Calculated properties

Within ωB97M-V//ωB97X-D3(BJ), the gas-phase dissociative electron attachment e⁻ + MgCp(CF3) → Mg(CF3) + Cp⁻ (remark: not checked against measurements) is found to have a thermochemical threshold at 0 K of 1.88 eV.
a Si3≡Si• dangling bond near the HfO$_2$/Si(001) interface (0.6 Å into the Si from interface 1, the upper (001) face of Si against HfO2, total charge 0, reaction: Si-F + H2O → Si-OH + HF) was studied in HISS (remark: one path at one site in one model; the bonds that change differ from those named; an end point may not be fully relaxed; the path dips below its end; not checked against measurements), where its energy of the final state relative to the initial state equals 0.53 eV.
Within harmonic transition-state theory on r2SCAN+rVV10//rev-vdW-DF2, the reaction of adsorbed Si$_3$H$_8$ with adsorbed I to form adsorbed SiH$_3$SiH$_2$SiH$_2$ and HI on the Si-terminated (210) surface of HfSi (lattice constants b < c < a) (remark: the same calculation in rev-vdW-DF2 missed its lab check on barriers; an adsorbate has partly split) is found to have a log10 of the forward rate constant in site⁻¹ s⁻¹ at 200 °C and unit coverages of 0.4, a log10 of the forward rate constant in site⁻¹ s⁻¹ at 300 °C and unit coverages of 2.6, a log10 of the forward rate constant in site⁻¹ s⁻¹ at 400 °C and unit coverages of 4.2 and a log10 k$_b$ (s⁻¹ per site, unit coverages) at 300 °C of 12.1.
Within r²SCAN, Be on Ga's site in Ga7AlAs8 [F-43m] (an ordered alloy, on the 4a site with 4 As neighbours at a mean 2.46 Å) is found to have a QTAIM charge of the Be atom with the defect in the -1 charge state of 1.58 e.
Within r2SCAN on HSE06 geometries, the $\mathrm{S_{N}}$–$\mathrm{V_{N}}$ pair in Al1 N1 (charge +1, spin 1/2, about C1 symmetry, nucleus: Al with 3 N at 1.87 to 1.91 Å, 3.11 Å from the atom with the most spin) (remark: the isotropic part lacks core polarization) is found to have a ²⁷Al isotropic hyperfine coupling constant of 196 MHz and a b(²⁷Al) = (A$_∥$ − A$_{iso}$)/2 of 13.2 MHz.
Within a mean-field microkinetic model on r2SCAN+rVV10//rev-vdW-DF2 (worse than guessing on published processes), thermal atomic layer deposition of ZrSi$_2$ on Si-terminated ZrSi$_2$(021) (cell setting c < a < b) using ZrCl$_4$ followed by SiCl$_4$ and then H$_2$ (doses: 10 Pa for 2 s then 100 Pa for 10 s then 100 Pa for 10 s, with 5 s purges) (remark: this model missed its lab check; some by-products' volatility is assumed; no growth of ZrSi2; that may be false, as this functional puts deposition too far uphill) is found to have a net Si atom uptake per ALD cycle at 400 °C of 0.021 atoms/nm² and a net Zr atom uptake per ALD cycle at 400 °C of 0.011 atoms/nm².
Within r2SCAN ΔSCF, the $\mathrm{Si_{Hf}}$–$\mathrm{Cu_{i}}$ pair in baddeleyite-type HfO$_2$ (charge +1, atom: Cu with 5 O at 1.93 to 2.21 Å, 1 Si at 2.34 Å and 1 Hf at 2.80 Å, part of the defect) (remark: such values missed their lab check, which had only other elements) is found to have a Cu 2p core-level binding energy shift relative to substitutional Cu on the Hf site in charge state -3 of 2.52 eV, a Cu 2p BE shift due to initial-state effects, relative to the Cu-on-Hf defect at q = -3 of 2.86 eV and a final-state component of the Cu 2p CLS (vs. Cu_Hf with q = -3) of -0.34 eV.
Within rev-vdW-DF2, the band of the C-H stretch of CH2 bonded to C and N (the higher in wavenumber of 2 such; one mode per cell) at the reacting site after the step Hf(NEtMe)4 → Hf(NEtMe)3* + NEtMe* on clean germanium (100) surface with p(2×2) dimer buckling (cell covering 1.3 square nanometres) (remark: the product may have lower forms) is found to have a mean length of the bonds involved in the stretch of 1.107 angstrom.
Within r²SCAN, P on Si's site next to P on Si's site in beta-Si3N4 [P63/m] (net spin 0 μB at charge +2 and 1 μB at charge +1) (remark: one charge is never the lowest (negative U); the pair isn't bound at some charges; such energies were too low in their lab check) is found to have a vertical emission energy for radiative capture of an electron by the defect in charge state +2 of 1.10 eV, a vertical excitation energy from the defect level to the CBM, initial charge state +1 of 4.16 eV, a vertical emission energy for radiative hole capture at charge state +1 of 0.83 eV and an optical ionization energy (vertical) for hole detrapping from charge +2 of 3.88 eV.
Within r²SCAN, an ordered alloy with Bi on 1 of 8 As sites in GaAs [F-43m] (neutral Ga8As7Bi cell of symmetry F-43m, in shear on (111) along [11-2], other stresses relaxed) is found to have a deformation energy (21% strain in shear) of 91.4 meV atom⁻¹, a deformation energy (24.5% strain in shear) of 117.9 meV atom⁻¹, a deformation energy (28% strain in shear) of 145.6 meV atom⁻¹, a deformation energy (31.5% strain in shear) of 173.5 meV atom⁻¹, a deformation energy (35% strain in shear) of 200.8 meV atom⁻¹ and a deformation energy (38.5% strain in shear) of 227.8 meV atom⁻¹.
An O atom (bonded to 3 Ga at 1.91 to 1.93 Å) in amorphous Ga-Zn mixed oxide with a molar Ga-to-Zn ratio of 2:1 (pristine structure from quench run 8) was studied in LAK on r2SCAN geometries (remark: such values missed their lab check; a learned potential made the glass), where its ¹⁷O quadrupolar coupling constant C_Q equals 5.97 MHz.
The $\mathrm{Al_{Zr}}$–$\mathrm{Ge_{Zr}}$ pair in monoclinic ZrO$_2$ (charge 0, spin 1/2, about C1 symmetry, nucleus: O with 4 Zr at 2.13 to 2.29 Å, 2.83 Å from the atom with the most spin) was studied in HSE06 (remark: a lower, rearranged state exists), where its isotropic part of the ¹⁷O hyperfine tensor equals -3.51 MHz, its ¹⁷O anisotropic HFCC A$_{aniso}$ (A∥ = A$_{iso}$ + 2A_aniso) equals -2.83 MHz, its nuclear quadrupole coupling constant of ¹⁷O equals 0.66 MHz, its EFG asymmetry parameter η equals 0.87, its site spin magnetisation (Voronoi-cell integration) equals 0.014 electrons and its s-orbital spin population in the atom's PAW sphere equals 0.001 electrons.